| formula | space group | system | method | remark | result |
|---|---|---|---|---|---|
| Pb$_4$SSe$_2$Te | C2/m | (001) facet, 7.1 Å thick film | PET-MAD-S 1.6 (machine-learned potential) | doubtful: the cell's symmetry or starting geometry may have kept it from a lower structure | surface formation energy 0.62 J/m^2 |
| Ba2PtZn3Ga4 | P-4m2 | neutral Ba interstitial, 30-atom cell | r2SCAN | - | maximum host-atom displacement Δr$_{max}$ 2.744 Å |
| CaZn$_2$Al$_2$ | I4/mmm | neutral Ca-on-Al antisite, 25-atom cell, μ$_i$ = μ$_i$(pure element) | vdW-DF2 | doubtful: it includes the strain energy of another functional's geometry | E$_f$ 1.63 eV |
| D4-ordered silver antimony telluride | - | (110) facet, 6.0 Å thick film | r2SCAN | - | surface formation energy 0.19 J/m^2 |
| ordered In$_{0.8}$Ga$_{0.2}$P | I$\bar{4}$m2 | (100) facet, 6.1 Å thick film | r²SCAN+D3(BJ) | - | IP 5.34 eV |
| Cd$_3$STe$_2$ | Imm2 | - | r2SCAN | - | lattice parameter a 4.479 Å; b lattice parameter 13.46 Å; c-axis lattice parameter 6.296 Å |
| Ge₆SSeTe₄ | P3m1, trigonal | Cl replacing S, 1 in every 4 substituted | r²SCAN+rVV10 | doubtful | substitution energy E$_{sub}$ 0.17 eV |
| Ba$_2$AuO$_2$Br | R$\bar{3}$m | (11$\bar{2}$0) facet, 4.3 Å thick film | HSE06 | - | surface formation energy 0.41 J/m^2 |
| Ru$_2$PtAg | R3m | (11$\bar{2}$0) facet, 8.1 Å thick film | r2SCAN | - | density of states within about 0.2 eV of the Fermi energy 1.020 states/eV per atom |
| Mn$_2$CuAs$_2$O$_8$ | P$\bar{1}$ | (001) facet, 18.5 Å thick film | HSE06 | - | calculated E$_{gap}$ 2.44 eV |
| Sc4PdCu2Ga | R-3m | (10-10) surface, 5.3 Å film | HSE06 | - | E$_{vac}$ − E$_F$ 3.39 eV |
| Mg$_2$InBi | Pmmn | (100) facet, 8.0 Å thick film | rev-vdW-DF2 | doubtful | density of states within about 0.2 eV of the Fermi energy 0.416 states/eV per atom |
| YRhZn | P-62m | - | r²SCAN+rVV10 | - | density of states within about 0.2 eV of the Fermi energy 0.490 states/eV per atom |
| CsC$_2$N$_5$ | C2/c | (001) facet, 15.0 Å thick film | r²SCAN+SOC | - | calculated smallest valence-to-conduction band gap at the same k-point 4.744 eV |
| GaAl$_4$N$_2$P$_3$ | I$\bar{4}$m2 | - | PBEsol | without LO-TO splitting | highest phonon wavenumber at q = 0 (without LO–TO splitting) 579 cm⁻¹ |
| Ga$_3$AlNAs$_3$ | Pmm2 | neutral As vacancy (site 2 of 3), 32-atom cell, μ$_i$ = μ$_i$(pure element) | r²SCAN+D3(BJ) | - | E$_f$ 2.75 eV |
| PuOsB$_4$ | Cmmm | neutral B vacancy (site 3 of 3), 24-atom cell, μ$_i$ = μ$_i$(pure element) | PBEsol | not the ground state | E$_f$ 1.65 eV |
| SrCuGaN | P4/nmm | - | rVV10 | - | density of states within about 0.4 eV of the Fermi energy 0.295 states/eV per atom |
| Ti$_4$IrCu | P4/mmm | - | PBEsol | - | bulk modulus B 161 GPa |
| Ca$_8$PdAu$_5$ | I$\bar{4}$ | neutral interstitial Ca, 28-atom cell, μ$_i$ = μ$_i$(pure element) | PET-OMat-S (machine-learned potential) | - | E$_f$ 1.11 eV |
| La$_3$Pd$_2$CuIn$_3$ | P31m | neutral Pd-on-In antisite, 27-atom supercell | r2SCAN | - | average displacement of first-nearest-neighbor atoms away from the defect site -0.028 Å; maximum host-atom displacement Δr$_{max}$ 0.107 Å |
| Sc3BiSe4TeS | Cm | - | B3LYP | doubtful: it includes the strain energy of another functional's geometry | excess enthalpy over a mechanical mixture of C2/m Bi$_4$Se$_4$TeS and C2/m Sc$_4$Se$_4$TeS 8.252 meV atom⁻¹ |
| Ag$_2$SnSiTe$_4$ | Fmm2 | neutral interstitial Ag, 32-atom supercell | HSE06 | - | calculated widest DOS gap near the Fermi level E$_F$ 0.914 eV; calculated energy of the lowest unoccupied state relative to the highest occupied state 0.000 eV |
| Cd$_2$Zn$_3$S$_2$Se$_3$ | Imm2 | Sb replacing Zn (next to 2 S and 2 Se), 1/9 substitution | r²SCAN+D4 | - | substitution energy E$_{sub}$ 3.36 eV |